formula; space group; system; functional; reduction potential vs. Li [V]; gravimetric lithium storage capacity in the initial reduction step [mAh/g]
Cr5O9Cl6; R3, No. 146; metal: Li; r²SCAN+rVV10; 4.25; 109